DFT results

GGA-PBE run on As2AuBa2Pt (space group No. 187), (11-20) surface, thickness t = 8.9 Å finished: E_surf = 0.6 J/m^2
PW91 run on Ruddlesden-Popper Ba2O4Sn (space group No. 139), (001) surface, thickness t = 13.2 Å (remark: doubtful: it includes the strain energy of another functional's geometry) finished: E_surf = 0.4 J/m^2
CHGNet 0.3.0 (machine-learned potential) run on Heusler AlMnNi2, (110) surface, thickness t = 4.0 Å finished: E_surf = 1.2 J/m^2
PET-OMAD-S (machine-learned potential) run on BN (space group No. 216), (110) surface, thickness t = 7.6 Å finished: E_surf = 3.0 J/m^2
GGA-PBEsol run on 1T-RhTe2 (space group No. 164), (10-10) surface, thickness t = 6.8 Å finished: E_surf = 0.7 J/m^2
GGA-PBE run on WCoSi (space group Pnma), (100) surface, 9.0 Å film (remark: doubtful: it includes the strain energy of another functional's geometry) finished: E_surf = 3.2 J/m^2
PET-OMat-S (machine-learned potential) run on C40 NbSi2, (0001) surface, thickness t = 11.0 Å finished: E_surf = 1.9 J/m^2
DFT-LDA run on Ga2NAs (space group R3m), (11-20) surface, 3.6 Å film (remark: doubtful: it includes the strain energy of another functional's geometry) finished: E_surf = 0.4 J/m^2
DFT-LDA run on GaInO4Zn (space group No. 160), (11-20) surface, thickness t = 6.6 Å finished: E_surf = 1.3 J/m^2
GGA-PBEsol run on CuAuTe (space group Cmcm), (010) surface, 4.4 Å film finished: E_surf = 0.3 J/m^2
GGA-PBEsol run on Mg2Y Laves phase, (10-10) surface, thickness t = 15.6 Å finished: E_surf = 1.0 J/m^2
GGA-PBE run on AgCu2Sn (space group No. 59), (100) surface, thickness t = 8.8 Å (remark: doubtful: it includes the strain energy of another functional's geometry) finished: E_surf = 0.6 J/m^2
GGA-PBEsol run on Cu3Pt2 (space group No. 166), (10-11) surface, thickness t = 9.2 Å finished: E_surf = 2.1 J/m^2
GGA-PBEsol run on rock-salt OZn (space group No. 225), (110) surface, thickness t = 7.7 Å (remark: doubtful: it includes the strain energy of another functional's geometry) finished: E_surf = 1.7 J/m^2
rev-vdW-DF2 run on AgAs2CuTe2 (space group No. 31), (100) surface, thickness t = 8.7 Å (remark: doubtful: it includes the strain energy of another functional's geometry) finished: E_surf = 0.4 J/m^2
r²SCAN run on GePtRuSi (space group No. 4), (100) surface, thickness t = 9.6 Å finished: E_surf = 0.9 J/m^2